Computed values

At the r²SCAN level, La₂Pt₂SiAs (P3̄m1, no. 164) shows a net spin moment of 0.00 μB per atom.
According to r²SCAN, Pt5In4Al6 (I4/mmm) has a calculated density of 9.31 g cm⁻³, a formation energy ΔEcp relative to the most competing phases of 31 meV/atom, a cohesive energy Ec of 4.78 eV per atom and a density of states at the Fermi level of 0.37 per eV per atom.
According to r²SCAN, ordered Zr₃Sn₀.₅Si₀.₅ (Pm3̄, no. 200) has a maximum local magnetic moment of 0.13 Bohr magnetons, a μ_0M_s of 0.11 T, an absolute value of the spin polarization at EF of 2 % and an energy gain of the FM state over the most stable alternative spin configuration of 4 meV per magnetic atom.
According to r²SCAN, thallium magnesium chloride (Pnma, no. 62) has a volume per atom of 25.0 Å3/atom.
At the r²SCAN level, KFeHfTe4 (Cm) shows a net spin moment of 0.00 μB per atom.
At the r²SCAN level, antiperovskite Sr₃SbN (Pm3̄m, no. 221) shows a calculated density of 4.75 g cm⁻³ and a cohesive energy Ec of 3.68 eV per atom.
At the G0W0 with the Wannier-Mott model (from r²SCAN) level, RhVO4 (I41md) shows a lowest direct exciton energy (G0W0+BSE) of 0.68 eV.
At the HSE06 level, Rb₂PdTe (Cmcm, no. 63) shows a calculated minimum direct band gap of 1.83 eV and a calculated density of 4.72 g cm⁻³.
According to GGA-PBE, ScIr3B (Pm-3m) has a heat of formation of -0.64 eV per atom.
At the HSE06 level, protactinium oxytribromide (C2/m, no. 12) shows a calculated VBM–CBM gap of 3.13 eV.
According to r²SCAN+rVV10, BeFeCl4 (Cmcm) has a volume per atom of 19.8 Å3/atom.
According to r²SCAN, from the Fermi surface, IrZnGa (Fdd2, no. 43) has an average plasma frequency ωp of 1.74 eV.